First-principles data

Crystal & Symmetry & Case & Method & Remark & Result \\
\hline
a single Cl adatom on bare CoSi2(111), ending in a Si-Co-Si trilayer & - & - & rev-vdW-DF2 & the same calculation in r2SCAN+rVV10 missed its lab check on barriers & hopping diffusion barrier in the easiest direction 0.171 eV \\
Cl hopping along the Ir/TiN coincidence interface (Ir(111) ∥ TiN(111), Ti-terminated) & - & commensurate 16:13 interface supercell, rotated 13.9°, TiN strained 0.8%/0.8% & RPBE & the same calculation in r2SCAN missed its lab check; an idealized interface & energy of the substitutional Cl above the most stable state of Cl there 0.67 eV; energy of the pair of substitutional Cl and a vacancy on Ir sites above the most stable state of Cl there 0.00 eV; energy of the Cl interstitial or interstitialcy above the most stable state of Cl there 2.31 eV \\
scission of the Hf–O linkage in Hf(OH)$_3$–OY(OH)$_2$(H$_2$O) (cluster representing doped or mixed HfO$_2$) by H$_2$O$_2$ in water, with no O–O cleavage of the etchant & - & 3 additional explicit H₂O, etchant at 1 mol L⁻¹, path starting with binding of the new group at the metal center & LC-ωPBE-D3(BJ)/SMD//B3LYP-D4 & this method missed its lab check; the change with temperature is unreliable; the metal has fewer neighbors than in many solids, so may react far more easily than its film; the metal may hold too few waters; ωB97M-V's barriers on metals are below measured ones; forms with a further bridge, which can be much lower, were left out & log10 of the Eyring rate per bond in s⁻¹ (80 °C, 1 mol/L of etchant) 3.8 \\
β-Ga2O3 & C2/m & Al on Ga's site next to In on Ga's site, charge 0, on the Ga site with 6 O at 1.94 to 2.07 Å, atom: In with 6 O at 2.07 to 2.21 Å, part of the defect & r2SCAN ΔSCF & such values missed their lab check, which had only other elements & core-level In 3d binding-energy shift (relative to In on Ga's site at charge 0) 0.03 eV; initial-state part of the In 3d shift (relative to In on Ga's site at charge 0) 0.02 eV; final-state (screening) part of the In 3d shift (relative to In on Ga's site at charge 0) 0.01 eV \\